Calculated properties

When CuNiSbS3 (P212121) (temperature: 600, carriers: electrons, doping: 19) is calculated with r²SCAN, the mobility of electrons at 600 K by AMSET along the second-best axis is 8 cm²/(V s), the share of polar phonons in the pure crystal's scattering of electrons at 600 K is 91 %, the rate at which polar phonons scatter electrons in the pure crystal at 600 K is 118.2 per ps, the mobility with 10¹⁹ electrons per cm³ at 600 K by AMSET is 8 cm²/(V s), the conductivity with 10¹⁹ electrons per cm³ at 600 K by AMSET is 12 S/cm and the peak power factor with electrons at 600 K by AMSET along the best axis is 26.0 μW/(cm K²).